With DFT (PBEsol), we obtain for orthorhombic C2FeV5 (Pmn2_1) an electronic DOS in a window of about ±0.4 eV centered on the Fermi energy of 0.930 states/eV per atom and a ΔE_mix vs. Pnma V3C and Pnma Fe3C of -15.22 meV/atom.